Calculations on Nb diffusion along the Σ7 (21-30)[0001] symmetric tilt grain boundary in hcp Ru with RPBE (remark: the same calculation in r2SCAN missed its lab check) yield an E_seg relative to the most stable bulk Ru site (negative = bound) of -1.05 eV.